Calculated properties

Crystal & Symmetry & System & Functional & Remark & Result \\
\hline
sudovikovite (platinum diselenide) & - & atomically thin sheet, N = 4 layers & LDA & doubtful & WF 4.96 eV \\
Al3RhRu2 & P4/mmm & - & r2SCAN & - & DOS near EF (about ±0.2 eV) 0.603 states/eV per atom \\
AlPt2CaGe (100) & P4/nmm & 6.1 Å thick & PBEsol & doubtful & DOS near EF (about ±0.2 eV) 0.514 states/eV per atom \\
OsRb2Cl4Br2 (101) & I4/mmm & 11.6 Å thick & mTASK & - & calculated band-gap energy 0.64 eV \\
CuZrSi2 (100) & P4/nmm & 7.4 Å thick & PBEsol & - & WF 4.39 eV \\
InZrSb2 & Amm2 & - & BLYP & - & DOS near EF (about ±0.4 eV) 0.363 states/eV per atom \\
Cs4Cl3Br & Pm-3m & - & GW (G₀W₀@r²SCAN) & - & calculated largest eigenvalue gap in the neighborhood of the Fermi level 7.089 eV; calculated energy separation between the highest filled and lowest empty states 7.089 eV \\
Rh2RuZr3 (10-10) & P-3m1 & 8.0 Å thick & r²SCAN+rVV10+SOC & - & calculated band-gap energy 0.00 eV \\
Rb6TeSe5 & P31m & - & PBEsol & doubtful & hole effective mass (harmonic mean over directions) 1.473 m0 \\
Sr3Ga3Si2SbO14 & P321 & - & SevenNet-l3i5 (machine-learned potential) & - & Hill-averaged shear modulus GH 43.82 GPa; Young's modulus E in the Hill approximation 114.3 GPa; elastic stiffness c11 143.1 GPa; elastic stiffness c12 65.75 GPa; elastic stiffness c13 70.44 GPa; elastic stiffness c33 185.4 GPa \\
RuN2 & Pnnm & H substituting for N, 1 in 16 & PBEsol+DMFT & - & largest local d moment surviving at long times in the paramagnet 0.151 μ_B; maximum instantaneous local moment of a d shell 1.495 μ_B \\
Ba2Zr2O5 & P4/mmm & - & HSE06 & doubtful: the k-points may have missed a band edge, or a crossing of bands & calculated energy separation between the highest filled and lowest empty states 0.153 eV \\
Ba2Zn2O2SeTe & P3m1 & (11-20) surface, 4.2 Å film & r²SCAN+D3(BJ)-ATM & - & electron affinity 1.50 eV \\
Ba2Li2PSb (11-20) & P-6m2 & 9.4 Å thick & r2SCAN & - & E_vac − E_VBM 2.97 eV \\
tetragonal iron disilicide & - & Ni substituting for Si, sublattice concentration 1/16 & HSE06 & - & DOS near EF (about ±0.4 eV) 0.177 states/eV per atom \\
NiCo7B8 & Pm & - & HSE06 & doubtful: the average over energy may be far from the value at the Fermi level itself, and can even change the other way & DOS near EF (about ±0.4 eV) 0.165 states/eV per atom \\